Calculated properties

the aqueous oxidation of the Si-Si bond of Si(SiH3)(CH3)(OH)-SiH3 (a cluster model of silicon with carbon) by HO2⁻, 3 further explicit waters, etchant at 1 mol/L, multistep oxidation / r2SCAN-D4/SMD//B3LYP-D4 (remark: this method missed its lab check; the change with temperature is unreliable) / common logarithm of the transition-state theory (TST) rate per bond per second in 1 molar etchant at 80 °C: 6.2
amorphous InGaZnO4 of low density (5.53 g/cm³), O atom (neighbours Ga at 1.81 Å (which has 4 O), In at 2.11 Å (6 O), In at 2.34 Å (5 O); 3.36 Å from the defect) at an O vacancy (charge +2; the missing O was bonded to 1 Ga and 2 Zn; nearest metals Zn at 2.3 Å, Ga at 2.3 Å, Ga at 3.0 Å, Zn at 3.2 Å and Ga at 3.8 Å) / HSE06 on r2SCAN geometries (remark: such values missed their lab check; a learned potential made the glass; includes a lasting rearrangement of the glass) / C_Q(¹⁷O): 5.14 MHz / asymmetry parameter η of the electric field gradient tensor: 0.68
AlN (P6_3mc), ordered alloy formed by replacing 1 out of every 8 N atoms with Si, B4 parent lattice, cell formula Al8N7Si, cell symmetry P3m1, total charge 0, tensile axis [0001], uniaxial stress conditions / r²SCAN (remark: run without spin, though a magnetic state lies lower at the highest stress) / ε_trans (⊥ load, ⊥ [2-1-10]) at ε_axial = +1%: -0.2 % / ε_trans (⊥ load, ⊥ [2-1-10]) at ε_axial = +2.5%: -0.5 % / ε_trans (⊥ load, ⊥ [2-1-10]) at ε_axial = +5%: -0.9 % / ε_trans (⊥ load, ⊥ [2-1-10]) at ε_axial = +7.5%: -1.3 % / ε_trans (⊥ load, ⊥ [2-1-10]) at ε_axial = +8.8%: -1.4 % / ε_trans (⊥ load, ⊥ [2-1-10]) at ε_axial = +10%: -1.5 %
Cl-passivated Ge(111), reaction Si2H6(g) + Cl* → SiH3* + SiH3Cl(g) (exchange with a surface group; the two bonds swap partners) at a surface Ge atom, surface cell area 1.25 nm² / rev-vdW-DF2//r2SCAN+rVV10 (remark: not checked against measurements) / energy of adsorption before reaction, with negative values for bound states: -0.18 eV / reaction energy from separated reactants to separated products: -0.74 eV